SOGGA predicts that Al at the B position (site 2 of 2) in β-copper tetraborate (substituted fraction x = 1/16) has a net magnetic moment of the simulation cell (spin only) of 4 μB and a largest single-site spin moment (m$_{max}$) of 0.649 μB. DFT-PBEsol predicts that the (010) surface of AgCuAl (P21/m) (6.6 Å film) has a surface energy γ of 1.13 J/m^2. PBEsol0 gives an I$_{\mathrm{S}}$ center (site 2 of 3) in Sb$_{4}$S$_{3}$SeTe$_{2}$ (R3m, No. 160) (with 16.7% iodine) (remark: doubtful) a net magnetic moment of the simulation cell (spin only) of 1 μB. DFT-HSE06 predicts that Ba$_{2}$CdSb$_{2}$(100) (Cmc2$_{1}$, No. 36) (slab thickness = 4.9 Å) has a conduction band minimum below the vacuum level of 1.39 eV. DFT-PBEsol gives Be$_{2}$HgZnTe$_{2}$Se$_{2}$ (Cm, No. 8) a mixing energy relative to Be$_{2}$HgZnTe$_{4}$ and Be$_{2}$HgZnSe$_{4}$ in the P3m1 structure of 19.66 meV per atom. BLYP gives Ir$_{4}$BiSb$_{3}$Se$_{4}$ (R3, No. 146) (remark: doubtful: it includes the strain energy of another functional's geometry) a mixing energy relative to IrBiSe and IrSbSe in the P213 structure of 4.196 meV per atom. DFT-r2SCAN predicts that a Cu$_{\mathrm{Au}}$ center in CaAuGa$_{6}$ (P4/mmm, No. 123) (site fraction 1/4) has a N(E) within ~0.4 eV of E$_{F}$ of 0.262 states/eV per atom. PET-OMat-S (machine-learned potential) predicts that MgCd3SeSTe2 (Cm) has a bulk modulus B$_{0}$ of 41 GPa. DFT-PBEsol predicts that YScPd$_{2}$Ga$_{2}$(11-20) (P-3m1, No. 164) (slab thickness = 4.4 Å) has a N(E) within ~0.2 eV of E$_{F}$ of 0.753 states/eV per atom. HISS predicts that Cd$_{3}$ZnS$_{4}$ (R3m, No. 160) has a calculated smallest valence-to-conduction band gap at the same k-point of 2.695 eV. DFT-PBEsol gives a neutral Se vacancy (6-fold site) in In6Se3S2 (C2/m) (33-atom cell) a N(E) within ~0.4 eV of E$_{F}$ of 0.368 states/eV per atom. DFT-PBEsol gives Sc$_{2}$Co$_{3}$Cu$_{2}$Au$_{2}$ (Fmm2, No. 42) a magnetic moment of 0.37 μB/atom. r²SCAN+D3(BJ) predicts that a v$_{\mathrm{In}}^{0}$ center in In$_{2}$TeSe (R-3m, No. 166) (relative to the pure elements, supercell of 28 atoms) (remark: doubtful: it includes the strain energy of another functional's geometry) has a formation enthalpy of 0.18 eV. DFT-PBEsol gives Co$_{3}$Cu$_{4}$(11-20) (R3m, No. 160) (slab thickness = 3.7 Å) (remark: doubtful) a DOS spin polarization near E$_{F}$ of -58.56 %. PET-MAD-S 1.6 (machine-learned potential) gives PdAuCuSn$_{4}$ (P2/m, No. 10) an atomic volume of 21.8 Å³/atom. DFT-HSE06 gives Si substituting for Bi in FeBi2O6 (P42/mnm) (1 in 8) a N(E) within ~0.4 eV of E$_{F}$ of 0.068 states/eV per atom, a DOS spin polarization near E$_{F}$ of 0.58 %, a net magnetic moment of the simulation cell (spin only) of 16.29 μB and a largest single-site spin moment (m$_{max}$) of 4.143 μB. DFT-PBEsol gives a F$_{\mathrm{i}}^{0}$ center in Cs$_{2}$OsO$_{2}$F$_{4}$ (C2/m, No. 12) (relative to the pure elements, supercell of 36 atoms) a formation enthalpy of -0.78 eV. SG4 gives the (001) surface of Ba2MgO3 (C2/c) (6.2 Å film) a conduction band minimum below the vacuum level of 1.43 eV. MS0 gives a Te$_{\mathrm{Sb}}^{0}$ center in Bi$_{2}$Sb$_{2}$Te$_{3}$ (R-3m, No. 166) (28 atoms per supercell) a calculated HOMO-LUMO gap of 0.000 eV. DFT-PBEsol gives the (11-20) surface of Pd3Au2In2Sn (R3m) (11.1 Å film) (remark: doubtful: the cells may differ in a second way, such as a distortion that only some of them made, so their differences needn't come from the stated change) a N(E) within ~0.2 eV of E$_{F}$ of 0.371 states/eV per atom. SG4 predicts that the (010) surface of CsKC2 (Pnma) (5.9 Å film) (remark: doubtful: it includes the strain energy of another functional's geometry) has a surface energy γ of 0.18 J/m^2. DFT-PBEsol gives the (110) surface of Hf3TaFe4 (P4/mmm) (8.7 Å film) a N(E) within ~0.2 eV of E$_{F}$ of 0.870 states/eV per atom, a DOS spin polarization near E$_{F}$ of -19.29 % and a largest single-site spin moment (m$_{max}$) of 0.425 μB. PBEsol+D3(BJ) predicts that SnGe$_{2}$SiTe$_{4}$S$_{4}$ (P2, No. 3) (remark: doubtful: it includes the strain energy of another functional's geometry) has a mixing energy relative to SnGe$_{2}$SiTe$_{8}$ and SnGe$_{2}$SiS$_{8}$ in the P-4 structure of 33.96 meV per atom. SCAN+rVV10 predicts that a v$_{\mathrm{O}}^{0}$ center in BaFeTeO$_{6}$ (P312, No. 149) (27 atoms per supercell) has a net magnetic moment of the simulation cell (spin only) of 14 μB and a largest single-site spin moment (m$_{max}$) of 4.119 μB.